{"compound": "Al3 B2 P5", "space_group": "Imm2", "method": "PBEsol", "remark": "without LO-TO splitting", "highest optical phonon frequency at Γ [cm-1]": 680}
{"compound": "Hf1 Ti3 Zn2", "space_group": "P3̄m1", "method": "LDA", "remark": "doubtful: it includes the strain energy of another functional's geometry", "E_f [eV per atom]": -0.1}
{"compound": "Pd1 Pt1 Si2", "space_group": "Pmn2₁", "method": "vdW-DF-cx", "DOS near E_F (about ±0.2 eV) [states/eV per atom]": 0.270}
{"compound": "Ag1 In1 Y6 Zn4", "space_group": "I4/mmm", "method": "PBEsol", "theoretical energy gap [eV]": 0.0}